We ran ωB97M-V without VV10//ωB97X-D3(BJ) on gaseous Sb(vinyl) (name: vinylantimony) and found that its electric dipole moment is 0.60 D.